[HSE] monoclinic hafnium oxide, S incorporated on the O sublattice neighboring Nb incorporated on the Hf sublattice (remark: Nb_Hf–S_O(+7) may not be converged; S_O(+8) may not be converged; a level of Nb_Hf–S_O may be missing): pair binding energy (Fermi level at the host's own trapped hole's level, isolated defects minus complex) = -2.02 eV
[r²SCAN] baddeleyite (zirconia), Si incorporated on the Zr sublattice neighboring C incorporated on the O sublattice: pair binding energy (C_{O}^+3 + Si_{Zr}^0 ⇌ (C_{O}–Si_{Zr})^+3, isolated defects minus complex) = 2.68 eV, pair binding energy (C_{O}^+2 + Si_{Zr}^0 ⇌ (C_{O}–Si_{Zr})^+2, isolated defects minus complex) = 2.87 eV, pair binding energy (C_{O}^-2 + Si_{Zr}^0 ⇌ (C_{O}–Si_{Zr})^-2, isolated defects minus complex) = 1.02 eV
[HSE] alpha-quartz SiO2 (P3221), As on Si's site next to Zr on Si's site: pair binding energy (As_{Si}^+1 + Zr_{Si}^0 ⇌ (As_{Si}–Zr_{Si})^+1, isolated defects minus complex) = 0.25 eV
[HSE] ordered Hf0.5Zr0.5O2 (Pc, No. 7), Sr incorporated on the Hf sublattice neighboring F incorporated on the O sublattice, ordered mixed crystal (remark: the host may rearrange around F_O–Sr_Hf(+1)): pair binding energy (F_{O}^+1 + Sr_{Hf}^0 ⇌ (F_{O}–Sr_{Hf})^+1, isolated defects minus complex) = 0.51 eV
[HSE] wurtzite GaN (P63mc), C on N's site next to a vacancy of N (remark: the host may rearrange around C_N(+3)): pair binding energy (Fermi energy at the valence band edge, isolated defects minus complex) = 0.47 eV
[PBE0] α-quartz GeO2 (P3121), vacancy of O next to interstitial H (remark: the host may rearrange around H_i(-1)): pair binding energy (Va_{O}^0 + H_{i}^-1 ⇌ (Va_{O}–H_{i})^-1, isolated defects minus complex) = 0.48 eV
[PBE0] IGZO (InGaZnO4) (P2/m, No. 10), N incorporated on the O sublattice neighboring Mg incorporated on the Zn sublattice, ordered mixed crystal (remark: Mg_Zn–N_O(+5) has rearranged away from the named sites; Mg_Zn–N_O(+5) may not be converged; N_O(+5) may not be converged): pair binding energy (Mg_{Zn}^0 + N_{O}^+5 ⇌ (Mg_{Zn}–N_{O})^+5, isolated defects minus complex) = -0.55 eV
[HSE] gallium arsenide (GaAs), Te incorporated on the As sublattice neighboring Si incorporated on the Ga sublattice: pair binding energy (Fermi energy at the valence band edge, isolated defects minus complex) = -0.49 eV, pair binding energy (Fermi energy at mid-gap, isolated defects minus complex) = -0.49 eV, pair binding energy (Fermi energy at the conduction band edge, isolated defects minus complex) = -0.04 eV, pair binding energy (neutral defects, isolated defects minus complex) = -0.04 eV